## AgFe₂S₃ in P2₁/c
r²SCAN results
m*_h,b: 2.3 m₀
effective mass of holes in a direction inclined at 17° to [10−1]: 2.3 m₀
effective hole mass along a direction tilted 23° from the normal to the a–b plane: 6.9 m₀

## RbAg2CuSe2 in Pnnm
r2SCAN+rVV10 results
hole mass parallel to the c-axis: 0.29 m₀
m*_h,a: 2.5 m₀
m*_h,b: 2.6 m₀

## SrBiO3 in R3
r²SCAN results
hole effective mass in the ab plane: 11 m₀
hole mass parallel to the c-axis: 32 m₀

## Rb₄SrCl₆ in R-3c
r2SCAN+rVV10 results
hole effective mass in the ab plane: 17 m₀
hole mass parallel to the c-axis: 26 m₀

## Th₂TiN₄ in Cmce
r²SCAN results
m*_h,a: 0.16 m₀
hole mass parallel to the c-axis: 0.40 m₀
m*_h,b: 17 m₀

## V2O3F3 in P1
r2SCAN+U results
effective mass of holes in a direction inclined at 26° to [01−1]: 16 m₀

## Sr₂CaSnSe₄ in P2/m
r2SCAN+rVV10 results
effective hole mass along a direction tilted 12° from the normal to the a–b plane: 0.43 m₀
m*_h,b: 0.90 m₀
hole effective mass at 12° from the a axis: 1.8 m₀

## SrAg₂SeS in I4cm
r2SCAN+rVV10 results
hole effective mass in the ab plane: 0.64 m₀
hole mass parallel to the c-axis: 4.1 m₀